Calculated properties

Task: estimate the ωB97M-V//PBE0-D3(BJ) result for the gas-phase reaction Al(C2H5)2Cl → Al(C2H5)(CH2)Cl + CH3 (remark: not checked against measurements).
Answer: molar enthalpy of reaction at 298 K 347.3 kJ/mol

Task: estimate the r2SCAN+rVV10 result for a 6-atom Pt cluster on Al(111) (remark: this method missed its lab check; reactions weren't searched for, so a lower one may exist).
Answer: energy of the surface-bond-breaking configuration relative to the lowest-energy intact configuration -4.79 eV

Q: What does DFT (PBEsol) give for randomly distributed N interstitials in tetragonal MoSi₂ (No. 139) (5.8 for every 100 atomic sites of the perfect crystal)?
A: The shortest N–N distance is 2.46 Å, the d_min(N–Mo) is 2.00 Å, the d_min(N–Si) is 1.69 Å, the shortest Mo–Mo distance is 2.91 Å, the d_min(Mo–Si) is 2.32 Å and the shortest Si–Si distance is 2.39 Å.

Q: What does RPBE give for the B20 CoSi(001) / about 10 Å of melt-quenched TiN / B20 CoSi(001) junction (lowest-energy of 3 small samples, layers listed bottom to top, close-packed rows parallel) (remark: the same calculation in r2SCAN missed its lab check; a learned potential made the glass; the film is partly ordered)?
A: The W_sep (rigid) at the weakest rigid cut is 2.87 J/m2, the relaxed work of separation at the weakest unrelaxed cut is 1.79 J/m2, the rigid work of separation (between the lower CoSi and the TiN) is 2.92 J/m² and the rigid work of separation (between the TiN and the upper CoSi) is 2.87 J/m².

Q: What does transition-state theory on HSE06-D3(BJ)//r2SCAN+rVV10 give for MoOF4 adsorbed on a full inhibitor layer of (dimethylamino)trimethylsilane (bound by SiMe3(NMe2) + H* → SiC3H9* + C2H7N; 2.7 per nm²), less one molecule per cell, on amorphous Al₂O₃ surface with an OH density of 7.2 nm⁻² (supercell area of 1.11 nm²) (remark: not checked against measurements; one patch of a glass that a learned potential made; the slab has a lower form; with estimated vibrations)?
A: The E_a(molecular desorption, 400 °C) in the Arrhenius rate law is 1.43 eV, the log10 of the rate coefficient for molecular desorption in s⁻¹ at 250 °C is 3.7, the log10 of the rate coefficient for molecular desorption in s⁻¹ at 400 °C is 6.8 and the log10 of the rate coefficient for molecular desorption in s⁻¹ at 550 °C is 8.7.

Task: estimate the ωB97M-V//ωB97X-D3(BJ) result for gaseous Ir(OH)3⁻ (anion of: trihydroxoiridium).
Answer: ground-state 2S + 1 value 2

Task: estimate the transition-state theory on r2SCAN+rVV10 result for the reaction O-H* + Hf(NMe2)4 → O-Hf(NMe2)3* + HNMe2 (Hf(NMe2)4 = tetrakis(dimethylamido)hafnium) at a full inhibitor layer of 3-hexyne (bound by hexyne + H* → C6H11*; 2.8 per nm²) on native copper oxide modeled as Cu₂O(100) with 5.6 bridging OH nm⁻² (cell footprint 1.43 nm², gas pressure set to 10 Pa) (remark: not checked against measurements; with estimated vibrations).
Answer: log10(r_net / s⁻¹) per site at 150 °C, competing reactions neglected -19.8, log10(r_net / s⁻¹) per site at 250 °C, competing reactions neglected -17.0 and log10(r_net / s⁻¹) per site at 350 °C, competing reactions neglected -15.1

Q: What does PBEsol on r2SCAN+rVV10 geometries give for a slab model of the tetragonal Hf₀.₅Zr₀.₅O₂ (001) surface (P42/nmc, free-standing, 6 cation layers) (indexed on a 3.6 × 3.6 × 5.2 Å cell, Hf and Zr in alternate planes, with 1 × (3 O replaced by 2 N) on each face per 26 Å² cell) (remark: not checked against measurements; the film left that phase as it relaxed, and what it became depends on the search)?
A: The surface excess energy per unit area, averaged over the top and bottom surfaces and referenced to the crystal and free NH₃ and H₂O at 0 K is 4.314 J/m2, the E_rel w.r.t. bulk monoclinic P21/c, NH₃(g) and H₂O(g) at 0 K is 1257.1 meV per cation, the net energy cost per swap of 3 O in the bare film for 2 N, supplied by NH₃ with loss of H₂O (negative if downhill) is 4.671 eV and the vacuum-level difference ΔE_vac between the two sides (absolute value) is 0.00 eV.

Q: What does HSE06-D3(BJ)//r2SCAN+rVV10 give for the reaction O-H* + BCl3 → O-BCl2* + HCl on amorphous HfO₂ surface with an OH density of 6.7 nm⁻² (supercell area of 1.19 nm²) (remark: r2SCAN+rVV10 missed its lab check on barriers; one patch of a glass that a learned potential made; the products lie above the transition state; the saddle covers only an earlier part of the step)?
A: The transition-state level, with the zero of energy at the separated reactants is -2.04 eV.

Q: What does r2SCAN + one-dimensional multiphonon theory with HSE06 coupling give for Cd on Si's site in 4H-SiC (P63mc) (on the hexagonal site of Si, net spin 1 μB at charge -1 and 0 μB at charge -2) (remark: other routes probably dominate; such values missed their lab check badly, and real capture can be far faster)?
A: The direct nonradiative multiphonon electron capture cross section at T = 300 K, initial charge state -1 is 3.3e-24 cm².

Task: estimate the a mean-field microkinetic model on RPBE//rev-vdW-DF2 (worse than guessing on published processes) result for thermal ALD of Ir on Ir(111) from IrCl(CO)3, then Zn(C2H5)2 (doses: 10 Pa for 2 s then 100 Pa for 10 s, with 5 s purges) (remark: this model missed its lab check; the model has no sink for the precursor's carbon, so any that stays limits growth; no growth of Ir, with solid C favoured; that may be false, as this functional puts deposition too far uphill; may be a numerical spike; a gap in growth may be false, as a full layer can jam in the model).
Answer: net growth per cycle of iridium at a deposition temperature of 100 °C 0.0052 atoms/nm²

Q: What does r2SCAN+rVV10 give for the reaction HfCp(NMe2)3 → C11H22HfN3* + H* (by C-H scission; HfCp(NMe2)3 = (cyclopentadienyl)tris(dimethylamido)hafnium) at a full inhibitor layer of 3-hexyne (bound by hexyne → C6H9* + ½ H2; 3.4 per nm²) on clean tungsten (110) surface (supercell area of 1.48 nm²)?
A: The reacting C-H distance at the transition state is 1.90 Å, the reacting H-W distance at the transition state is 1.89 Å and the reacting C-W distance at the transition state is 2.96 Å.